Calculated properties

yttrium-substituted ZrO2 in the ferroelectric o-phase (Pca21) with a cation doping level of 6.25%, a compensating vacancy concentration of 1.56% of O sites and sequential dopant filling of adjacent (001) cation layers, σ = 0, Zr30Y2O63 simulation cell, monodomain, direction 1 = longest axis, direction 3 = +P defined from the fluorite structure
functional: DFT-LDA
remark: not checked against measurements
piezoelectric tensor component e33: -0.77 C/m2
piezoelectric tensor component e31: 0.41 C/m2
piezoelectric tensor component e32: -1.56 C/m2
piezoelectric tensor component e15: 0.09 C/m2
piezoelectric tensor component e24: 1.02 C/m2

Pca2₁ HfO2 with 6.25% Er on cation sites, compensated by vacancies on 1.56% of O sites, (001) film with εxx = εyy = 0% in the film plane, one quasirandom Hf30Er2O63 supercell, monodomain, index 1 for the long axis, index 3 for the polarization direction relative to fluorite
functional: r²SCAN+rVV10
remark: not checked against measurements
piezoelectric tensor component e33: -1.33 C/m2
piezoelectric tensor component e31: -1.33 C/m2
piezoelectric tensor component e32: -1.38 C/m2
piezoelectric tensor component e15: -0.19 C/m2
piezoelectric tensor component e24: 0.61 C/m2

Ti-doped polar orthorhombic Hf0.5Zr0.5O2 (Pca2₁) with Ti on 25% of cation sites, at zero stress, single quasirandom Hf12Zr12Ti8O64 supercell without domain walls, tensor axes: 1 long axis, 3 along P (P = 0 in fluorite)
functional: GGA-PBEsol
remark: not checked against measurements
piezoelectric tensor component e33: -2.16 C/m2
piezoelectric tensor component e31: -4.10 C/m2
piezoelectric tensor component e32: -2.75 C/m2
piezoelectric tensor component e15: -0.92 C/m2
piezoelectric tensor component e24: 0.88 C/m2

orthorhombic Pca2_1 HfO2:Ce with Ce on 6.25% of cation sites and the dopants put into adjacent cation planes in turn, the planes normal to the polar phase's c axis, σ = 0, Hf30Ce2O64 simulation cell, monodomain, direction 1 = longest axis, direction 3 = +P defined from the fluorite structure
functional: r²SCAN+rVV10
remark: not checked against measurements
piezoelectric tensor component e33: -1.54 C/m2
piezoelectric tensor component e31: -1.59 C/m2
piezoelectric tensor component e32: -1.52 C/m2
piezoelectric tensor component e15: -0.20 C/m2
piezoelectric tensor component e24: 0.63 C/m2

w-Al0.75Sc0.25N with 6.25% O on the anion sublattice and 2.08% compensating vacancies on the cation sublattice, (0001) thin film under -2% biaxial strain, one quasirandom Al35Sc12N45O3 supercell, monodomain state
functional: GGA-PBEsol
remark: not checked against measurements
piezoelectric tensor component e33: 1.63 C/m2
piezoelectric tensor component e31: -0.76 C/m2
piezoelectric tensor component e15: -0.41 C/m2
substrate-clamped piezoelectric coefficient (e31,f): -1.49 C/m2

Pca2₁ Hf0.5Zr0.5O2 with 12.5% Sb on cation sites, compensated by vacancies on 3.12% of O sites, at zero stress, single quasirandom Hf14Zr14Sb4O62 supercell without domain walls, tensor axes: 1 long axis, 3 along P (P = 0 in fluorite)
functional: GGA-PBEsol
remark: not checked against measurements; functionals disagree widely
piezoelectric tensor component e33: -1.76 C/m2

wurtzite-type Al0.67Sc0.33N with lanthanum substituted on 16.7% of the cation sites, (0001) thin film under -3% biaxial strain, one quasirandom Al24Sc16La8N48 supercell, monodomain state
functional: r²SCAN+rVV10
remark: not checked against measurements
piezoelectric tensor component e33: 1.64 C/m2
piezoelectric tensor component e31: -0.77 C/m2
piezoelectric tensor component e15: -0.91 C/m2
substrate-clamped piezoelectric coefficient (e31,f): -1.59 C/m2

wurtzite-type AlN with boron substituted on 8.33% of the cation sites, (0001) thin film under -2% biaxial strain, one quasirandom Al44B4N48 supercell, monodomain state
functional: GGA-PBEsol
remark: not checked against measurements
piezoelectric tensor component e33: 1.08 C/m2
piezoelectric tensor component e31: -0.72 C/m2
piezoelectric tensor component e15: -0.45 C/m2
substrate-clamped piezoelectric coefficient (e31,f): -1.01 C/m2

ZrO2 in the polar orthorhombic Pca2_1 structure with Gd replacing 12.5% and Si replacing 6.25% of the cations, charge-balanced by vacancies on 3.12% of the O sites, at zero stress, single quasirandom Zr26Gd4Si2O62 supercell without domain walls, tensor axes: 1 long axis, 3 along P (P = 0 in fluorite)
functional: r²SCAN
remark: not checked against measurements; the polar phase is strongly distorted; functionals disagree widely
piezoelectric tensor component e33: -0.84 C/m2

wurtzite AlN with Mg on 12.5% of the cation sites and compensating vacancies on 4.17% of the N sites, zero external stress, random alloy modelled by one Al42Mg6N46 SQS, no domain walls
functional: GGA-PBEsol
remark: not checked against measurements
piezoelectric tensor component e33: 1.78 C/m2
piezoelectric tensor component e31: -0.63 C/m2
piezoelectric tensor component e15: -0.38 C/m2
substrate-clamped piezoelectric coefficient (e31,f): -1.28 C/m2

Pca2₁ Hf0.5Zr0.5O2 with 6.25% La on cation sites, compensated by vacancies on 1.56% of O sites, (001) film with εxx = εyy = +2% in the film plane, one quasirandom Hf15Zr15La2O63 supercell, monodomain, index 1 for the long axis, index 3 for the polarization direction relative to fluorite
functional: r²SCAN
remark: not checked against measurements
piezoelectric tensor component e33: -2.15 C/m2
piezoelectric tensor component e31: -3.70 C/m2
piezoelectric tensor component e32: -2.27 C/m2
piezoelectric tensor component e15: -0.81 C/m2
piezoelectric tensor component e24: 0.29 C/m2

Hf0.5Zr0.5O2:(Gd,Ta) in the polar Pca2₁ phase, on 3.12% and 3.12% of cation sites respectively, at zero stress, single quasirandom Hf15Zr15GdTaO64 supercell without domain walls, tensor axes: 1 long axis, 3 along P (P = 0 in fluorite)
functional: HSE
remark: not checked against measurements
piezoelectric tensor component e33: -1.41 C/m2
piezoelectric tensor component e31: -2.11 C/m2
piezoelectric tensor component e32: -1.62 C/m2
piezoelectric tensor component e15: -0.34 C/m2
piezoelectric tensor component e24: 0.60 C/m2

polar orthorhombic (Pca21) Hf0.5Zr0.5O2 with Zn on 3.12% of the cation sites and compensating vacancies on 1.56% of the O sites, (001) film at +2% biaxial strain, one quasi-random Zr16Hf15ZnO63 cell, single domain, axis 1 the long one and 3 along the polarization as counted from fluorite
functional: r²SCAN+rVV10
remark: not checked against measurements
piezoelectric tensor component e33: -1.95 C/m2
piezoelectric tensor component e31: -2.78 C/m2
piezoelectric tensor component e32: -1.92 C/m2
piezoelectric tensor component e15: -0.49 C/m2
piezoelectric tensor component e24: 0.49 C/m2

W-substituted orthorhombic Pca2_1 HfO2 (W on 6.25% of cation sites) compensated by vacancies on 3.12% of cation sites, at zero stress, single quasirandom Hf29W2O64 supercell without domain walls, tensor axes: 1 long axis, 3 along P (P = 0 in fluorite)
functional: r²SCAN
remark: not checked against measurements
piezoelectric tensor component e33: -1.87 C/m2
piezoelectric tensor component e31: -3.24 C/m2
piezoelectric tensor component e32: -2.11 C/m2
piezoelectric tensor component e15: -0.46 C/m2
piezoelectric tensor component e24: 0.41 C/m2

wurtzite-type AlN with erbium substituted on 41.7% of the cation sites, zero external stress, random alloy modelled by one Al28Er20N48 SQS, no domain walls
functional: r²SCAN+rVV10
remark: not checked against measurements
piezoelectric tensor component e33: 2.23 C/m2
piezoelectric tensor component e31: -0.74 C/m2
piezoelectric tensor component e15: -0.35 C/m2
substrate-clamped piezoelectric coefficient (e31,f): -2.14 C/m2

polar orthorhombic (Pca21) HfO2, (111) film at +3% biaxial strain, single domain, axis 1 the long one and 3 along the polarization as counted from fluorite
functional: GGA-PBEsol
remark: not checked against measurements
piezoelectric tensor component e33: -1.75 C/m2
piezoelectric tensor component e31: -3.51 C/m2
piezoelectric tensor component e32: -2.05 C/m2
piezoelectric tensor component e15: -0.61 C/m2
piezoelectric tensor component e24: 0.69 C/m2

Li and Hf co-doped wurtzite GaN (4.17% and 8.33% of cation sites, respectively), zero external stress, random alloy modelled by one Ga42Hf4Li2N48 SQS, no domain walls
functional: r²SCAN+rVV10
remark: not checked against measurements
piezoelectric tensor component e33: 1.02 C/m2
piezoelectric tensor component e31: -0.46 C/m2
piezoelectric tensor component e15: -0.29 C/m2
substrate-clamped piezoelectric coefficient (e31,f): -0.78 C/m2

Pca2₁ HfO2 with 3.12% Be on cation sites, compensated by vacancies on 1.56% of O sites, (001) film with εxx = εyy = -2% in the film plane, one quasirandom Hf31BeO63 supercell, monodomain, index 1 for the long axis, index 3 for the polarization direction relative to fluorite
functional: DFT-LDA
remark: not checked against measurements
piezoelectric tensor component e33: -1.36 C/m2
piezoelectric tensor component e31: -0.58 C/m2
piezoelectric tensor component e32: -1.66 C/m2
piezoelectric tensor component e15: 0.17 C/m2
piezoelectric tensor component e24: 0.89 C/m2

Ce-doped polar orthorhombic ZrO2 (Pca2₁) with Ce on 6.25% of cation sites, (111) film with εxx = εyy = -3% in the film plane, one quasirandom Zr30Ce2O64 supercell, monodomain, index 1 for the long axis, index 3 for the polarization direction relative to fluorite
functional: GGA-PBEsol
remark: not checked against measurements
piezoelectric tensor component e33: -2.84 C/m2
piezoelectric tensor component e31: -1.01 C/m2
piezoelectric tensor component e32: -2.29 C/m2
piezoelectric tensor component e15: -0.06 C/m2
piezoelectric tensor component e24: 0.94 C/m2

Pca2₁ Hf0.5Zr0.5O2 with 12.5% Y on cation sites, compensated by vacancies on 3.12% of O sites, (001) film with εxx = εyy = 0% in the film plane, one quasirandom Hf14Zr14Y4O62 supercell, monodomain, index 1 for the long axis, index 3 for the polarization direction relative to fluorite
functional: r²SCAN+rVV10
remark: not checked against measurements
piezoelectric tensor component e33: -0.76 C/m2
piezoelectric tensor component e31: -0.03 C/m2
piezoelectric tensor component e32: -1.12 C/m2
piezoelectric tensor component e15: 0.21 C/m2
piezoelectric tensor component e24: 0.70 C/m2

Hf0.5Zr0.5O2:(Al,W) in the polar Pca2₁ phase, on 6.25% and 3.12% of cation sites respectively, at zero stress, single quasirandom Zr15Hf14Al2WO64 supercell without domain walls, tensor axes: 1 long axis, 3 along P (P = 0 in fluorite)
functional: r²SCAN+rVV10
remark: not checked against measurements
piezoelectric tensor component e33: -1.95 C/m2
piezoelectric tensor component e31: -2.75 C/m2
piezoelectric tensor component e32: -2.04 C/m2
piezoelectric tensor component e15: -0.46 C/m2
piezoelectric tensor component e24: 0.73 C/m2

wurtzite-type ZnO with magnesium substituted on 25% of the cation sites, zero external stress, random alloy modelled by one Zn36Mg12O48 SQS, no domain walls
functional: DFT-LDA
remark: not checked against measurements
piezoelectric tensor component e33: 1.40 C/m2
piezoelectric tensor component e31: -0.68 C/m2
piezoelectric tensor component e15: -0.51 C/m2
substrate-clamped piezoelectric coefficient (e31,f): -1.44 C/m2

polar orthorhombic (Pca21) ZrO2 with N on 3.12% of the anion sites and F on 3.12% of the anion sites, stress-free, Zr32O60N2F2 cell, single domain, axis 1 the long one and 3 along the polarization as counted from fluorite
functional: r²SCAN+rVV10
remark: not checked against measurements
piezoelectric tensor component e33: -1.34 C/m2
piezoelectric tensor component e31: -1.53 C/m2
piezoelectric tensor component e32: -1.73 C/m2
piezoelectric tensor component e15: -0.26 C/m2
piezoelectric tensor component e24: 0.66 C/m2

wurtzite AlN with Ca on 4.17% of the cation sites and Ge on 4.17% of the cation sites, stress-free, one quasi-random Al44Ca2Ge2N48 cell, single domain
functional: HSE
remark: not checked against measurements
piezoelectric tensor component e33: 1.49 C/m2
piezoelectric tensor component e31: -0.58 C/m2
piezoelectric tensor component e15: -0.34 C/m2
substrate-clamped piezoelectric coefficient (e31,f): -1.04 C/m2